Simulation summary

## Mn2P2S3Te3, sheet, +4% biaxial strain in its plane
PBE results
net magnetization: 0.85 μB per atom

## Ga1 Zn1 (space group P4/mmm)
LDA results
remark: doubtful
mean carrier speed at the Fermi energy: 12.99 10⁵ m/s

## γ-Ge3N4 (space group Fd-3m), +1.5% biaxial strain in the (001) plane, other dimensions held
PBE+D3(BJ) results
strain energy: 7.083 meV per atom
average in-plane normal stress (+ tensile, − compressive): 7.300 GPa

## Pt1 Se4 Sn1, ultrathin sheet, both in-plane lattice constants changed by -1.2%
rev-vdW-DF2 results
electron affinity (EA): 4.81 eV